AlIn$_{2}$P$_{2}$As in P3m1 (-3% (0001) biaxial strain) was studied in DFT (PBE), where its theoretical minimum direct energy gap equals 0.876 eV.
Al$_{2}$YLaO$_{6}$ in P$\bar{3}$m1 was studied in TPSS, where its theoretical minimum direct energy gap equals 3.876 eV.
SnMg$_{2}$SiN$_{4}$ in C2 was studied in PBE0@PBE, where its theoretical minimum direct energy gap equals 4.213 eV.
WCa$_{3}$O$_{6}$ in R$\bar{3}$ (-1% (0001) biaxial strain) was studied in DFT (PBEsol), where its theoretical minimum direct energy gap equals 3.436 eV.
Within HSE06@PBE, Y2AlBN4 in Cm is found to have a theoretical minimum direct energy gap of 3.373 eV.
CdHgS2 in R3m (on the lattice of MgHgS2) was studied in r2SCAN meta-GGA, where its theoretical minimum direct energy gap equals 0.603 eV.
Sn$_{2}$LaCsO$_{6}$ in I$\bar{4}$2m was studied in HSE06@PBE, where its theoretical minimum direct energy gap equals 2.512 eV.
Within r²SCAN+rVV10, SnCdO$_{2}$ in P4mm is found to have a theoretical minimum direct energy gap of 1.298 eV.